Computed values

According to DFT (LDA), PtAsN [P2$_1$3] has a mean electron effective mass of 0.34 m_e.
At the DFT (r2SCAN) level, Lu2TaNbO8 [P2] (remark: doubtful) shows a mean electron effective mass of 4.45 m_e.
According to DFT (r2SCAN), KNaGe$_2$As$_2$ [P3m1] (remark: doubtful) has a mean electron effective mass of 0.27 m_e.
At the rev-vdW-DF2 level, PbSn$_3$SeS$_3$ [Cm] shows a mean electron effective mass of 0.22 m_e.
According to DFT (r2SCAN), Ca6SeTeS4 [C2] (remark: doubtful) has a mean electron effective mass of 0.41 m_e.
At the DFT (r2SCAN) level, Al$_3$GaS$_2$Se$_4$ [P1] shows a mean electron effective mass of 0.28 m_e.
At the LDA+U level, ScIn$_3$Cr$_2$O$_{12}$ [Amm2] (remark: doubtful) shows a mean electron effective mass of 1.11 m_e.
At the DFT (LDA) level, Sr$_4$ZnCdGe$_4$O$_2$S$_{12}$ [P-4] shows a mean electron effective mass of 0.25 m_e.
At the DFT (r2SCAN) level, SrNiTeO$_6$ [P312] shows a mean electron effective mass of 2.27 m_e.
At the HISS level, a sheet of WSTe [Imm2] (2 layers) shows a mean electron effective mass of 0.41 m_e.
At the rev-vdW-DF2 level, HfPtS$_4$ [C2/m] shows a mean electron effective mass of 0.60 m_e.
At the DFT (r2SCAN) level, AsSeCl [C2/m] shows a mean electron effective mass of 0.61 m_e.
According to DFT (r2SCAN), Mg4CdHgSe6 [P1] has a mean electron effective mass of 0.19 m_e.
According to DFT (PBEsol), NaF$_3$ [R-3m] has a mean electron effective mass of 1.95 m_e.
According to optB88-vdW, Hf2CN4 [P-3m1] has a mean electron effective mass of 1.04 m_e.
According to r2SCAN+D3(BJ), a nanosheet of CaCdI$_4$ [C2/m] (2 ML) has a mean electron effective mass of 0.46 m_e.
At the vdW-DF2 level, ZnAlGaSeTe$_3$ [P1] shows a mean electron effective mass of 0.12 m_e.
According to mBEEF, Bi$_2$InSbSTe$_5$ [Pm] (remark: doubtful) has a mean electron effective mass of 0.18 m_e.
According to optB88-vdW, Al$_5$P$_2$AsSb$_2$ [Imm2] has a mean electron effective mass of 0.35 m_e.
At the r2SCAN+D3(BJ) level, a nanosheet of ordered W$_{0.2}$Mo$_{0.8}$Se$_2$ [Cm] (1L) shows a mean electron effective mass of 0.48 m_e.
At the HSE12 level, Pb$_2$TiRuO$_6$ [Pm] (remark: doubtful: the k-mesh, or the interpolation on it, may be too coarse) shows a mean electron effective mass of 0.86 m_e.
According to DFT (r2SCAN), In4AlP3Sb2 [Imm2] has a mean electron effective mass of 0.07 m_e.
At the rVV10 level, a nanosheet of CuAsF$_5$ [C2/c] (2 ML) (remark: not the ground state; doubtful) shows a mean electron effective mass of 2.07 m_e.
At the DFT (r2SCAN) level, Ga6Al4P8SbAs [Pm] shows a mean electron effective mass of 0.24 m_e.
According to DFT (r2SCAN), Cs2KInF4 [Cm] has a mean electron effective mass of 0.75 m_e.
At the DFT (PBEsol) level, Y$_4$Sc$_3$GaC$_4$O$_4$ [Pm] shows a mean electron effective mass of 0.38 m_e.
At the GAM level, Ga$_5$N$_2$P$_2$As [Imm2] shows a mean electron effective mass of 0.11 m_e.
According to BLYP, CaP$_4$ [P2$_1$/c] has a mean electron effective mass of 0.84 m_e.
According to DFT (r2SCAN), CsYCdBr$_6$ [P312] has a mean electron effective mass of 0.72 m_e.
At the DFT (PBEsol) level, BeZnTe$_2$ [P3m1] shows a mean electron effective mass of 0.34 m_e.
According to DFT (r2SCAN), Cs2AsF5 [I4mm] has a mean electron effective mass of 1.58 m_e.
At the SCAN level, SnGe$_3$Se$_3$Te [R3m] shows a mean electron effective mass of 0.33 m_e.